Simulation summary

crystal & system & theory & remark & initial-state contribution to the O 1s binding energy shift from the average over O atoms in the defect-free film [eV] & O 1s binding energy shift in the initial-state approximation, relative to the same atom without the defect [eV] \\
\hline
InGaZnO4 in the amorphous phase & O atom (bonded to 1 Ga and 2 Zn; 3.16 Å from the defect) at interstitial H (charge -1; as a hydroxyl; nearest metals Ga at 2.6 Å, Zn at 2.6 Å, Zn at 2.7 Å, In at 3.0 Å and Ga at 3.2 Å) & r2SCAN meta-GGA & not checked against measurements; a learned potential made the glass; it may ionize in a larger cell; metals trap two of the electrons, and in HSE06 such forms are almost never as stable as charge +1; includes a lasting rearrangement of the glass; without the cell's charged background, about 0.2 eV higher per unit of positive charge; with the core hole its sign may differ & -0.04 & -0.06 \\